Simulation summary

compound; space group; case; experiment; method; bulk modulus [GPa]
HfTi3CN; Amm2; -; -; PET-OMAD-S (machine-learned potential); 183
Mg₃ZnO₄; #221; -; -; r2SCAN; 176
wurtzite CdTe; -; -; CdTe (F-43m): bulk modulus 42.9 GPa; Stillinger-Weber (force field); 43
TiZrMoSi₆; #3; -; -; PET-MAD-S 1.6 (machine-learned potential); 153
In₂Ga₅As₇; #160; -; -; GFN1-xTB (tight binding); 58
K₄PBr; #166; -; -; PBEsol; 11
MnFeAlAs; #4; -; -; PET-OMat-S (machine-learned potential); 117
PdAl; #166; at the lattice parameters of AuAl; -; SevenNet-0 (machine-learned potential); 72